compound & symmetry & method & remark & average altermagnetic spin splitting (HSE06) [eV] \\
\hline
TcPtO$_{4}$ & I4$_{1}$md & HSE06 hybrid DFT & - & 0.117 \\
CuFe2O2F4 & P42/mnm & HSE06 hybrid DFT & - & 0.094 \\
MoLaO$_{3}$ & R$\bar{3}$c & HSE06 hybrid DFT & - & 0.022 \\
RuMnBaH$_{6}$ & Cc & a test of r2SCAN's magnetic order (no splitting calculated) & not an altermagnet & 0.000 \\